| crystal | space group | case | theory | remark | result |
|---|---|---|---|---|---|
| cubic MgO2 | - | uniaxially strained by -1.5% along [001] | HSE06 | - | volume 9.3 Å³ per atom |
| Ti4WCo3 | P4/mmm | - | PET-OMat-S (machine-learned potential) | - | bulk modulus 163 GPa |
| Rb2AgF5 | P4/mmm | - | r²SCAN | - | volume 19.6 Å³ per atom |
| L12 TiCo3 | Pm-3m | -3.6% biaxial strain in the (111) plane, other dimensions held | PBEsol | doubtful: the cells may be in different spin or electronic states, so their differences needn't come from the stated change; without LO-TO splitting | highest zone-center phonon 334 cm⁻¹ |
| GaAl2NP2 | Imm2 | under 4.5 GPa | PBEsol | without LO-TO splitting | highest zone-center phonon 723 cm⁻¹ |
| Hf3Si3N8 | R-3m | - | r²SCAN | - | volume 10.7 Å³ per atom |
| BaBiPO6 | P312 | - | MACE-MPA-0 (machine-learned potential) | - | formation energy -1.93 eV per atom |
| MgZn3Te4 | Amm2 | - | PBEsol | - | lowest optical phonon at the zone centre (negative if imaginary) 11.18 cm⁻¹ |